First-principles data

- hexagonal In2PI [P-6m2], at 4 GPa: rev-vdW-DF2 dilatation ΔV/V -20.83 %
- tetragonal WPbLi2O6 [P4/m], on the lattice of Li2GeWO6: HSE06 hybrid DFT theoretical direct gap E_g,dir 2.432 eV
- orthorhombic GeSi2O6 [C222], +1.2% biaxial strain in the (100) plane: PBE0@PBE theoretical direct gap E_g,dir 7.258 eV
- SnGeSb4Te8, sheet, +1% uniaxial strain along a shortest lattice vector: rev-vdW-DF2 theoretical energy gap 0.51 eV
- HfWO5 [Pmm2], +2% biaxial strain in the (001) plane: r2SCAN meta-GGA (remark: doubtful) E_strain 15.38 meV atom⁻¹
- trigonal Ti2MoSi6 [P-3m1], at 5 GPa: r2SCAN meta-GGA DOS near E_F (about ±0.2 eV) 0.335 states/eV per atom
- orthorhombic PbBaPI [Pmm2], at 0.5 GPa: DFT (PBE) cell volume per atom 47.4 Å³ per atom
- HfTi3C4 [C2/m]: TPSS (remark: doubtful: it includes the strain energy of another functional's geometry) E_form -1.00 eV/atom
- PbSnI6, sheet, +1.2% biaxial strain in its plane: HSE06+D3(BJ) VBM depth below vacuum 6.78 eV
- trigonal GaCoNa2O4 [P-3m1], at 15 GPa: DFT (PBE) theoretical energy gap 1.19 eV
- cubic Co2Mn [Fd-3m]: PET-OMat-S (machine-learned potential) bulk elastic modulus 157 GPa
- NiAs-type nickel bismuthide, +2% uniaxial strain along [0001]: DFT (PBEsol) cell volume per atom 19.0 Å³ per atom
- orthorhombic Ti2Cr4Si5 [Ibam]: DFT (PBE) maximum spin magnetic moment on a single atom 0.000 Bohr magnetons
- trigonal ordered CdSe0.5Te0.5 [P3m1], -1.5% biaxial strain in the (0001) plane: DFT (PBEsol) perpendicular strain ε_⊥ along the (0001) normal 1.268 %
- trigonal AlGaInAs3 [P3m1]: GFN1-xTB (tight binding) (remark: without LO-TO splitting) maximum zone-center phonon frequency (no LO-TO splitting) 341 cm^-1
- CuAlI3Br [Cm], at 0.5 GPa: PBE+D3(BJ) dilatation ΔV/V -2.533 %